Calculated properties

DFT-PBEsol gives Pd2AuZn6 (space group P-62m) a density of states within about 0.4 eV of the Fermi energy of 0.315 states/eV per atom.
vdW-DF-cx predicts that a neutral vacant cadmium site (Va_{Cd}) (site 6 of 7) in Cd7SnS2Se6 (space group Cm) (32-atom supercell) has a theoretical E_gap (HOMO-LUMO) of 0.000 eV.
DFT-r2SCAN gives the manganese silicide Mn5Si (space group P4/mmm) (remark: doubtful: it relaxed to a cell whose proportions differ from the given one's by over 8%) a cell volume per atom of 14.1 Å³/atom.
DFT-PBEsol predicts that the (100) surface of RbIO2F2 (space group Pca21) (8.4 Å film) has a CBM depth below vacuum of 2.37 eV.
DFT-PBEsol gives Na2GaBO4 (space group I-4) a formation energy from the elements of -2.10 eV per atom.
DFT-HSE06 predicts that a lanthanum atom occupying a barium lattice site (La_{Ba}) (14-fold site) in intermetallic Ba3Ag2 (space group R-3) (sublattice concentration 1/18) has a density of states within about 0.4 eV of the Fermi energy of 0.845 states/eV per atom.
BEEF-vdW gives a lithium atom occupying a magnesium lattice site (Li_{Mg}) in intermetallic MgNi2In (space group P4/mmm) (sublattice concentration 1/8) a density of states within about 0.4 eV of the Fermi energy of 0.564 states/eV per atom.
DFT-r2SCAN gives a neutral molybdenum antisite on the iridium site (Mo_{Ir}) in intermetallic WMoRu4Ir2 (space group Amm2) (32-atom supercell) an average outward breathing displacement of the defect's nearest neighbours of 0.009 Å and a maximum host-atom displacement Δr_max of 0.040 Å.
DFT (LDA) predicts that an antimony atom occupying a cadmium lattice site (Sb_{Cd}) (site 5 of 5) in Cd5Zn5S8Te2 (space group P1) (sublattice concentration 1/10) (remark: doubtful: the moment doesn't fit the electron count, so bands are partly filled on this k-mesh) has a total spin moment per cell of 0.889 μ_B and a largest atomic spin magnetic moment of 0.502 μ_B.
r2SCAN+SOC predicts that Nb substituting for Zr (11-fold site) in Zr6AuBi2 (space group P31m) (1 in 18) (remark: doubtful: it includes the strain energy of another functional's geometry) has an energy of substitution of 1.22 eV.
MACE-MPA-0 (machine-learned potential) predicts that intermetallic CoPt4Cu7 (space group P2/m) has a transverse elastic wave velocity in the polycrystal of 2.089 km/s and an elastic Debye temperature θ_D of 295.1 K.
vdW-DF gives a neutral vacant lanthanum site (Va_{La}) (6-fold site) in La4N2O3 (space group C2/m) (45-atom supercell) a theoretical largest eigenvalue gap in the neighborhood of the Fermi level of 1.576 eV and a theoretical E_gap (HOMO-LUMO) of 0.115 eV.
DFT-HSE06 gives BaCuSO (space group Pmmm) a density of states within about 0.4 eV of the Fermi energy of 0.249 states/eV per atom and an E_mix (ref. BaCuO2 and BaCuS2, both P4/mmm) of 223.5 meV per atom.
DFT (LDA) gives a two-dimensional crystal of WMoSSe3 (space group P21/m) (1L nanosheet) (remark: doubtful) a CBM depth below vacuum of 4.10 eV.
DFT-PBEsol predicts that the (010) ZnSnPSb surface (space group Cc) (8.4 Å thick film) has a CBM depth below vacuum of 4.44 eV.
DFT-HSE06 gives a neutral vacant rhodium site (Va_{Rh}) (site 1 of 2) in barium rhodium silicide BaRh2Si9 (space group P-1) (relative to the pure elements, supercell of 48 atoms) (remark: doubtful: it includes the strain energy of another functional's geometry) a formation energy E_f of 5.11 eV.
DFT-PBEsol gives a thin (110)-oriented layer of intermetallic Y2NiIn (thickness ≈ 7 Å, indices referred to the ordered cell, Ga substituted for the outermost In) a density of states within about 0.2 eV of the Fermi energy of 0.779 states/eV per atom.
MS1 gives a neutral O vacancy (site 1 of 4) in SrGa2B2O7 (space group Cmcm) (48-atom cell, from the pure elements) (remark: doubtful: it includes the strain energy of another functional's geometry) a formation energy E_f of 5.19 eV.
DFT-PBEsol gives a neutral vacant germanium site (Va_{Ge}) in a sheet of germanium monosulfide (32-atom supercell) (remark: doubtful) a CBM depth below vacuum of 6.13 eV.
DFT-PBEsol predicts that the (100) intermetallic Y8FeGa2 surface (space group C2/m) (8.5 Å thick film) has an E_surf of 1.22 J m⁻².
rev-vdW-DF2 gives a neutral vacant titanium site (Va_{Ti}) (13-fold site) in intermetallic Ti5Mo (space group P-1) (36-atom cell, Mo-rich growth conditions) (remark: doubtful: it includes the strain energy of another functional's geometry) a formation energy E_f of 2.49 eV.
DFT (LDA) gives intermetallic HfAl2Ga (space group F222) a density of states within about 0.4 eV of the Fermi energy of 0.326 states/eV per atom.
DFT-r2SCAN predicts that Hf4Ta4MnRu7 (space group P-43m) has a formation energy from the elements of -0.55 eV per atom.
AM05 gives a neutral Pd vacancy (site 1 of 2) in Ti2WPd3Ge3 (space group Amm2) (36-atom cell) a density of states within about 0.4 eV of the Fermi energy of 0.742 states/eV per atom.
DFT-PBEsol gives intermetallic V4Al5 (space group I4/mmm) (remark: without LO-TO splitting) a maximum zone-center phonon frequency (no LO-TO splitting) of 365 cm^-1.
DFT-r2SCAN gives a zirconium atom occupying an yttrium lattice site (Zr_{Y}) in barium calcium yttrium telluride Ba2CaYTe4 (space group P2/m) (sublattice concentration 1/4) an energy of substitution of 2.29 eV.
DFT-r2SCAN gives Cd substituting for W in WV2O6 (space group P42/mnm) (1 in 4) a density of states within about 0.4 eV of the Fermi energy of 0.336 states/eV per atom, a spin polarization P close to the Fermi level of 96.74 %, a total spin moment per cell of 12 μ_B and a largest atomic spin magnetic moment of 1.614 μ_B.
DFT-HSE06 predicts that Pb2CdS2Se (space group I4/mmm) has a theoretical largest eigenvalue gap in the neighborhood of the Fermi level of 0.618 eV and a theoretical E_gap (HOMO-LUMO) of 0.618 eV.
rev-vdW-DF2 gives the (101) surface of La2Rh2Pd (space group P4/mbm) (12.0 Å film) (remark: doubtful: it includes the strain energy of another functional's geometry) an E_surf of 1.28 J m⁻².
DFT-HSE06 predicts that a bismuth atom occupying a hafnium lattice site (Bi_{Hf}) in RaSrHfSnO6 (space group F-43m) (sublattice concentration 1/4) has a theoretical largest eigenvalue gap in the neighborhood of the Fermi level of 2.794 eV, a theoretical E_gap (HOMO-LUMO) of 0.594 eV, a total spin moment per cell of 0.999 μ_B and a largest atomic spin magnetic moment of 0.242 μ_B.
DFT-HSE06 predicts that the (001) facet of potassium gold iodide K5AuI4 (space group I4/mmm) (17.3 Å thick film) has a nearest-neighbor distance averaged over all atoms of 3.513 Å, a vertical distance between the film's topmost and bottommost nuclei of 14.21 Å and a shortest interatomic contact of 3.496 Å.
PET-OMat-S (machine-learned potential) gives intermetallic Ca3Mg3In2 (space group P-62m) a bulk elastic modulus of 31 GPa.